First-principles data

r²SCAN+rVV10 gives the reaction O-H* + O-SnCl3* → (O)2SnCl2* + HCl (later ligand exchange; following O-H* + SnCl4 → O-SnCl3* + HCl; the grafted Sn is bonded to one O and one OH of the surface) on hydroxylated rutile SnO2(110) (4.7 terminal OH nm⁻², 4.7 bridging OH nm⁻²) (slab model with a 1.29 nm² lateral cell) (remark: sensitive to the slab's thickness) a H-Cl distance at the transition state (a bond that the reaction forms) of 1.41 Å, a O-H distance at the transition state (a bond that the reaction breaks) of 1.43 Å, a Sn-Cl distance at the transition state (a bond that the reaction breaks) of 2.93 Å and a lower bound on the transition state's imaginary frequency of 240 cm-1.

r²SCAN+rVV10 gives the reaction AsH3(g) + Cl* → AsH2* + HCl(g) (exchange with a surface group; the molecule's H atom bonds to the surface group's Cl atom, and the rest of the molecule stays on the surface) at a surface In atom on otherwise clean InP(111)A (2×2) (co-adsorbed H on an adjacent P, slab supercell with 1.80 nm² surface area per side) (remark: the saddle may be that of another motion) a H-Cl distance at the transition state (a bond that the reaction forms) of 1.30 Å, a As-H distance at the transition state (a bond that the reaction breaks) of 2.64 Å, a In-Cl distance at the transition state (a bond that the reaction breaks) of 2.94 Å and a lower bound on the transition state's imaginary frequency of 62 cm-1.

r²SCAN+rVV10 gives the reaction Si-H* + PCl3 → Si-PCl2* + HCl (ligand exchange on a hydrogen-ended surface) on Si(100)-(2×1), with one H on each dimer atom (1.18 nm² cell) a H-Cl distance at the transition state (a bond that the reaction forms) of 2.01 Å, a P-Si distance at the transition state (a bond that the reaction forms) of 2.58 Å, a Si-H distance at the transition state (a bond that the reaction breaks) of 1.58 Å and a P-Cl distance at the transition state (a bond that the reaction breaks) of 2.51 Å.